According to hybrid DFT (HSE06), Re2MoSe2Te4 (P3m1) has a magnetization M of 0.2 μB per atom.